When the gas-phase ligand exchange W((CH3)3CN)2(N(CH3)2)2 + AlH3 → WH((CH3)3CN)2(N(CH3)2) + AlH2(N(CH3)2) is calculated with PBE0-D3(BJ)//ωB97X-D3(BJ) (ωB97X-V for some structures) (remark: not checked against measurements), the 298 K enthalpy of the transition structure for elementary step 2 of 2 on the singlet PES relative to infinitely separated reactants is -103.2 kJ mol⁻¹.
We ran PW6B95-D3(BJ)//ωB97X-D3(BJ) on the gas-phase ligand exchange Rh(hfac)(CO)2 + AlCl3 → RhCl(CO)2 + Al(hfac)Cl2 (hfac: hexafluoroacetylacetonate) (remark: not checked against measurements) and found that its 298 K enthalpy of the transition structure for elementary step 1 of 2 on the singlet PES relative to infinitely separated reactants is -74.6 kJ mol⁻¹.